Simulation summary

- Q³ α-cristobalite SiO<sub>2</sub>(101) surface (4.9 SiOH nm⁻²), band of the O-H stretch of weakly hydrogen-bonded OH bonded to Si (2 modes per cell) at the reacting site before the step O-HfCl3* + MeNH2 → O-HfCl2(NHMe)* + HCl (earlier: HfCl4 binds at O-H and loses Cl as HCl), slab model with a cell area of 1.6 nm²: rev-vdW-DF2 (remark: such values missed their lab check in r2SCAN+rVV10) harmonic wavenumber (intensity-weighted mean) 3644 cm-1